Simulation summary

At the r2SCAN meta-GGA level, Ni2Al3 (space group P-3m1) (D5_13, tensile loading in the [10-10] direction under uniaxial stress) shows a relative change in volume ΔV/V_0 under 1% tensile strain of 0.6 %, a relative change in volume ΔV/V_0 under 2.5% tensile strain of 1.4 %, a relative change in volume ΔV/V_0 under 5% tensile strain of 2.8 %, a relative change in volume ΔV/V_0 under 7.5% tensile strain of 4.1 %, a relative change in volume ΔV/V_0 under 10% tensile strain of 5.3 % and a relative change in volume ΔV/V_0 under 12.5% tensile strain of 6.4 %.

According to HSE06 on r2SCAN+rVV10 geometries, (In, Gd)-codoped AlN in the rocksalt structure (12.5% and 12.5% of cation sites, respectively) (fully relaxed, single Al36In6Gd6N48 SQS) (remark: not checked against measurements; 4f levels left out) has a ΔE_v relative to wurtzite (anion alignment) of 0.59 eV and a conduction-band offset relative to the wurtzite phase, aligned at the anions of 0.42 eV.

At the HSE06 hybrid DFT level, the Al_C–Mg_C complex in carbon (space group Fd-3m) (net charge 0, electron spin 1/2, roughly Cs local symmetry) shows a net unpaired spin on all aluminum atoms combined of 0.04 electrons, a net unpaired spin on all carbon atoms combined of 0.96 electrons and a net unpaired spin on all magnesium atoms combined of 0.01 electrons.

At the transition-state theory on r2SCAN+rVV10 level, a defect-free freestanding 1H-MoSe2 monolayer with one He atom on it (remark: not checked against measurements; rough, by a factor of ten or more; no tunnelling) shows a log10 of the number of permeation-barrier crossings per pore per second from feed gas at 1 bar and 25 °C of -71.7, a base-10 logarithm of the per-pore translocation prefactor in s⁻¹ from the gas phase at 1 bar and 25 °C of 5.9, a log10 of the number of permeation-barrier crossings per pore per second from feed gas at 1 bar and 400 °C of -28.0 and a base-10 logarithm of the per-pore translocation prefactor in s⁻¹ from the gas phase at 1 bar and 400 °C of 6.4.

According to B3LYP-D4/C-PCM, aqueous SiF3-OAl(OH)3⁻ (before reaction begins at the bond denoted by the dash) (remark: continuum solvation is poor at so high a charge) has a Si-O bond distance (bond to the leaving group) of 1.558 Å.

According to r2SCAN meta-GGA, the recoil ejection of I from the surface of Si(111):H (1 H per top Si) after H → I exchange at 0.9 sites/nm² (I knocked outward at 0° to the surface normal, no atom higher, 1 I-Si bond to the substrate, 1.15 nm² supercell at 0 K) (remark: Bader's method divides the host's own bonds unreliably) has an avg. Bader charge (bonded Si neighbors, pre-kick) of 0.22 e.

At the LAK on r2SCAN geometries level, an O atom (bonded to 2 Ga and 1 Zn; 2.61 Å from the defect) at interstitial H (charge -1; as H on metal; nearest metals Ga at 1.8 Å, In at 2.1 Å, Ga at 2.5 Å, Zn at 2.6 Å and Ga at 2.6 Å) in a-InGaZnO (In:Ga:Zn = 1:3:2) (remark: such values missed their lab check; a learned potential made the glass; usually not the lowest form at this charge) shows a ¹⁷O quadrupolar coupling constant C_Q of 5.47 MHz.

According to harmonic transition-state theory on RPBE//rev-vdW-DF2, the reaction SiH2I2* → SiH2I* + I* on Si-terminated tetragonal MoSi2(112) precovered with 6.5 Br per nm² (1.24 nm² cell) (remark: the layer has a lower arrangement that the search missed; the barrier may be too high, as the path starts above the reactants' lowest state; the surface itself rearranges; the layer rearranges into a higher form than its reference, and a lower one may exist) has a log10 of the probability of reaction per impinging gas molecule at 300 °C, provided the layer does not block it of -36.0.